Calculated properties

When a C atom (in a molecule with no bond to the surface; bonded to 3 H and C; one of 4 alike) of intact adsorbed SiH2(NEt2)2 on α-cristobalite SiO2(101) with 4.9 single silanols per nm² (coverage 0.61 per nm²) is calculated with r2SCAN on r2SCAN+rVV10 geometries, the net Bader charge of the carbon atom in the ground state is -0.04 e, the Bader charge on C in the core-hole state, including the charge of the hole is -1.09 e, the adsorbate's uptake of Bader electrons in response to core ionisation (overstates the charge transfer) is 0.05 and the full span of initial-state C 1s XPS shifts within the set of like atoms (highest − lowest) is 0.42 eV. We ran r²SCAN on interstitial C in zinc-blende SiGe (F-43m) (an ordered alloy, charge -1, Cs symmetry, local vibrational mode: the 3rd highest of 3, mostly of atoms other than the defect's C) and found that its change in harmonic wavenumber when the defect's carbon-12 atom is replaced by carbon-13 is -0.7 cm⁻¹. We ran RPBE//rev-vdW-DF2 on CH3CHCH2_ads → CH3CHCH_ads + H_ads on silicon-terminated TaSi2(10-12) and found that its activation barrier relative to the adsorbed reactant is 0.75 eV and its ETS − E(gas-phase reactant) is 0.60 eV. When an O atom (bonded to 3 In and 1 Ga; 3.20 Å from the defect) at interstitial H (charge -1; as a hydroxyl; nearest metals Ga at 2.3 Å, In at 2.5 Å, In at 2.5 Å, In at 2.8 Å and Ga at 2.9 Å) in amorphous In-Ga-Zn oxide (In:Ga:Zn = 3:1:1) is calculated with r²SCAN (remark: not checked against measurements; a learned potential made the glass; it may ionize in a larger cell; metals trap two of the electrons, and in HSE06 such forms are almost never as stable as charge +1; includes a lasting rearrangement of the glass; without the cell's charged background, about 0.2 eV higher per unit of positive charge; with the core hole its sign may differ), the ΔEB(O 1s, initial state) with respect to the pristine-film O average is 0.02 eV and the initial-state contribution to the O 1s binding energy shift, referenced to the same atom with no defect present is 0.06 eV.